First-principles data

gas-phase dissociative electron attachment e⁻ + EtCOOH → CH3CH2CO⁻ + OH, parent molecule: propionic acid by CCSD(T)//ωB97X-D3(BJ) (remark: not checked against measurements) -> thermodynamic energy threshold E_thr at 0 K 4.21 eV
the gas-phase ion-pair formation e⁻ + P(OH)2 → P(OH)⁺ + OH⁻ + e⁻ by r2SCAN-D4//ωB97X-D3(BJ) (remark: not checked against measurements) -> thermodynamic energy threshold E_thr at 0 K 10.94 eV
gas-phase dissociative ionization e⁻ + Si(nBu)F2 → SiF2⁺ + nBu + 2 e⁻ by B2GP-PLYP-D3(BJ)//ωB97X-D3(BJ) (remark: not checked against measurements) -> thermodynamic energy threshold E_thr at 0 K 12.30 eV
the gas-phase dissociative ionization e⁻ + HfCl3(OH) → HfCl3⁺ + OH + 2 e⁻ by B2GP-PLYP-D3(BJ)//ωB97X-D3(BJ) (remark: not checked against measurements) -> thermodynamic energy threshold E_thr at 0 K 13.56 eV
gas-phase dissociative electron attachment e⁻ + C6H5Br → Ph + Br⁻, parent molecule: bromobenzene by B2GP-PLYP-D3(BJ)//ωB97X-D3(BJ) (remark: not checked against measurements) -> thermodynamic energy threshold E_thr at 0 K 0.26 eV
the gas-phase dissociative ionization e⁻ + BF(NH2)2 → BF(NH2)⁺ + NH2 + 2 e⁻ by ωB97M-V//ωB97X-D3(BJ) (remark: not checked against measurements) -> thermodynamic energy threshold E_thr at 0 K 12.68 eV
gas-phase dissociative electron attachment e⁻ + Si(nBu)Cl3 → Si(nBu)Cl2 + Cl⁻ by r2SCAN-D4//ωB97X-D3(BJ) (remark: not checked against measurements) -> thermodynamic energy threshold E_thr at 0 K 1.11 eV
gas-phase negative ion formation via e⁻ + CoF2(NH2) → CoF(NH2)⁻ + F by CCSD(T)//ωB97X-D3(BJ) (remark: not checked against measurements; spin-contaminated) -> thermodynamic energy threshold E_thr at 0 K 2.10 eV
electron-induced dipolar dissociation of gaseous Ge2H6 into H⁻ and GeH2(GeH3)⁺ by ωB97M-V//ωB97X-D3(BJ) (remark: not checked against measurements) -> thermodynamic energy threshold E_thr at 0 K 10.06 eV
electron-induced loss of a singly charged bromine cation from gas-phase SiF2ClBr leaving neutral SiF2Cl and 2 free electrons by CCSD(T)//ωB97X-D3(BJ) (remark: not checked against measurements) -> thermodynamic energy threshold E_thr at 0 K 15.82 eV
the gas-phase dissociative electron attachment e⁻ + PCl2(NHtBu) → PCl(NHtBu)⁻ + Cl by B2GP-PLYP-D3(BJ)//ωB97X-D3(BJ) (remark: not checked against measurements) -> thermodynamic energy threshold E_thr at 0 K 2.21 eV
the gas-phase dissociative electron attachment e⁻ + Zn(NH2) → Zn + NH2⁻ by B2GP-PLYP-D3(BJ)//ωB97X-D3(BJ) (remark: not checked against measurements) -> thermodynamic energy threshold E_thr at 0 K 0.39 eV
gas-phase dissociative electron attachment e⁻ + ZrCpF3 → ZrCpF2⁻ + F by PBE0-D3(BJ)//ωB97X-D3(BJ) (remark: not checked against measurements) -> thermodynamic energy threshold E_thr at 0 K 5.92 eV
gas-phase dissociative electron attachment e⁻ + dmp → (CH3)2NCH2CH2CH⁻ + H, parent molecule: 3-dimethylaminopropyl radical by B2GP-PLYP-D3(BJ)//ωB97X-D3(BJ) (remark: not checked against measurements) -> thermodynamic energy threshold E_thr at 0 K 4.00 eV
reaction CHF2CF2CHF2(g) + e⁻ → CHF2CFCHF2(g) + F⁻(g), parent molecule: 1,1,2,2,3,3-hexafluoropropane by PBE0-D3(BJ)//ωB97X-D3(BJ) (remark: not checked against measurements) -> thermodynamic energy threshold E_thr at 0 K 1.61 eV
gas-phase electron-impact dissociative ionization e + As(O)H2 → AsH2⁺ + O + 2e by ωB97M-V//ωB97X-D3(BJ) (remark: not checked against measurements) -> thermodynamic energy threshold E_thr at 0 K 12.57 eV
reaction RuF2Cl(g) + e⁻ → RuF2(g) + Cl⁻(g) by CCSD(T)//ωB97X-D3(BJ) (remark: not checked against measurements) -> thermodynamic energy threshold E_thr at 0 K -1.18 eV
reaction ZnCl(OSiH3)(g) + e⁻ → Zn(OSiH3)(g) + Cl⁻(g) by B2GP-PLYP-D3(BJ)//ωB97X-D3(BJ) (remark: not checked against measurements) -> thermodynamic energy threshold E_thr at 0 K 0.88 eV
electron-induced loss of a singly charged chlorine cation from gas-phase GeCl4(NH3) leaving neutral GeCl3(NH3) and 2 free electrons by ωB97M-V//ωB97X-D3(BJ) (remark: not checked against measurements) -> thermodynamic energy threshold E_thr at 0 K 16.36 eV
the gas-phase dissociative electron attachment e⁻ + C2H2 → C2H⁻ + H, parent molecule: acetylene by CCSD(T)//ωB97X-D3(BJ) (remark: not checked against measurements) -> thermodynamic energy threshold E_thr at 0 K 2.70 eV
the gas-phase dissociative ionization e⁻ + InCl2(NSi2H6) → InCl2⁺ + NSi2H6 + 2 e⁻ by CCSD(T)//ωB97X-D3(BJ) (remark: not checked against measurements) -> thermodynamic energy threshold E_thr at 0 K 11.48 eV
reaction GaOBr(g) + e⁻ → GaO(g) + Br⁻(g) by PBE0-D3(BJ)//ωB97X-D3(BJ) (remark: not checked against measurements) -> thermodynamic energy threshold E_thr at 0 K -0.15 eV
gas-phase dissociative electron attachment e⁻ + SiMe2F(NHSiMe3) → SiMeF(NHSiMe3) + CH3⁻ by r2SCAN-D4//ωB97X-D3(BJ) (remark: not checked against measurements) -> thermodynamic energy threshold E_thr at 0 K 3.87 eV
gas-phase electron-impact dissociative ionization e + AsOCl3 → AsCl3⁺ + O + 2e by B2GP-PLYP-D3(BJ)//ωB97X-D3(BJ) (remark: not checked against measurements) -> thermodynamic energy threshold E_thr at 0 K 13.30 eV